{"formula": "monoclinic La2CoGe", "sg": "P2_1/m, monoclinic", "xc": "r2SCAN meta-GGA", "small-sphere absorption in water over the 400–700 nm range [μm²/μm³]": 15, "small-sphere absorption in water over the 700–1350 nm range [μm²/μm³]": 5.2}